First-principles data

When the reaction RhCp(CO)2(g) + 5 NH3(g) → Rh(s) + 5 HCN(g) + 2 CO(g) + 15/2 H2(g) is calculated with rev-vdW-DF2 (remark: this method missed its lab check, putting depositions too far uphill), the electronic reaction energy ΔE_r is 11.40 eV, the free energy of reaction, ΔG_r, at 200 °C and a partial pressure of 1 bar for each gas is 4.10 eV, the free energy of reaction, ΔG_r, at 300 °C and a partial pressure of 1 bar for each gas is 2.96 eV and the free energy of reaction, ΔG_r, at 400 °C and a partial pressure of 1 bar for each gas is 1.80 eV. We ran RPBE//rev-vdW-DF2 on the reaction Mo(PF3)6(g) + 9 H2(g) + 6 NH3(g) → Mo(s) + 3 N2(g) + 6 PH3(g) + 18 HF(g) (remark: this method missed its lab check, putting depositions too far uphill) and found that its electronic reaction energy ΔE_r is 12.76 eV, its free energy of reaction, ΔG_r, at 200 °C and a partial pressure of 1 bar for each gas is 3.28 eV, its free energy of reaction, ΔG_r, at 300 °C and a partial pressure of 1 bar for each gas is 1.45 eV and its free energy of reaction, ΔG_r, at 400 °C and a partial pressure of 1 bar for each gas is -0.36 eV.